{"compound": "HfGe", "space_group": "Cmcm", "system": "(100) surface, 9.3 Å film", "method": "r2SCAN+D3(BJ)+SOC", "remark": "doubtful", "density of states within about 0.2 eV of the Fermi level [states/eV per atom]": 0.599}
{"compound": "HfCoNiSi3", "space_group": "R3m", "system": "neutral Co interstitial, 24-atom cell", "method": "DFT (PBEsol)", "density of states within about 0.4 eV of the Fermi level [states/eV per atom]": 0.397}
{"compound": "tetragonal CrAg8", "space_group": "I4/mmm", "system": "neutral Ag vacancy (next to 10 Ag and 2 Cr), 27 atoms per supercell", "method": "DFT (PBEsol)", "remark": "doubtful", "spin polarisation near the Fermi level [%]": -0.41}
{"compound": "HCoOCl", "space_group": "P63mc", "system": "Fe substituting for Co, 25% Fe", "method": "r2SCAN+rVV10", "net spin moment of the cell [μB]": 13, "largest spin moment on one atom [μB]": 3.568}
{"compound": "hexagonal SrZnSi(11-20) surface", "space_group": "P63/mmc", "system": "t_film = 8.5 Å", "method": "TASK", "calculated band gap [eV]": 0.89}
{"compound": "orthorhombic CrAlSe3", "space_group": "Cmc21", "method": "PBEsol+DMFT", "largest lasting moment of a d shell in the paramagnet [μB]": 3.257, "largest instantaneous moment of a d shell [μB]": 3.452}
{"compound": "monoclinic Mo4CoGaSe5S3", "space_group": "Cm", "method": "TASK", "largest spin moment on one atom [μB]": 1.571}
{"compound": "Mg2Au9Ag", "space_group": "P4/mmm", "system": "Cd substituting for Mg, 1 in 4", "method": "r2SCAN meta-GGA", "lattice constant a [Å]": 4.122, "lattice constant c [Å]": 12.32, "mean distance from the doped site to its 12 nearest neighbours [Å]": 2.928, "change in volume per atom [%]": 0.737}
{"compound": "Ta3Nb4", "space_group": "I4/mmm", "method": "HSE06 hybrid DFT", "remark": "doubtful: it includes the strain energy of another functional's geometry", "energy of formation [eV/atom]": 0.00}
{"compound": "tetragonal Zn2AlTe4", "space_group": "P-42m", "system": "Sn incorporated on the Al sublattice, 1 of 4 replaced", "method": "r2SCAN meta-GGA", "density of states within about 0.4 eV of the Fermi level [states/eV per atom]": 0.522}
{"compound": "trigonal RbNaHgF6(11-20) surface", "space_group": "P312", "system": "t_film = 8.8 Å", "method": "vdW-DF3-opt1", "ionization energy [eV]": 7.83}
{"compound": "NbMo4SSe9", "space_group": "Cm", "method": "rVV10", "volume [Å³/atom]": 21.1}